Calculated properties

Within HSEsol, Cs₂GeI₂Br₄ (space group I4/mmm) is found to have a calculated VBM–CBM gap of 0.41 eV.

Cu₂BaTe₂ (space group Pnma) was studied in HSE06, where its calculated VBM–CBM gap equals 1.29 eV.

Mg₃BaTe₄ (space group I-42m) (start: r²SCAN) was studied in GW (G0W0@r2SCAN), where its calculated VBM–CBM gap equals 2.58 eV.

Measurements on La2CaS4 (Th3P4 type, I-43d) find a band gap of 2.7 eV (powder). La₂CaS₄ (space group I-42d) was studied in HSE06, where its calculated VBM–CBM gap equals 3.01 eV.

Within HSE06, KRbGe₂Cl₆ (space group P2₁) is found to have a calculated VBM–CBM gap of 4.49 eV.

AgCoCl4 (space group P2/m) was studied in r2SCAN+U, where its calculated VBM–CBM gap equals 0.13 eV.

Sn₃Y₅ (space group P6₃/mcm) was studied in PBE, where its calculated VBM–CBM gap equals 0.00 eV.

Ti₂ScLiO₆ (space group R3) was studied in HSE06, where its calculated VBM–CBM gap equals 5.22 eV.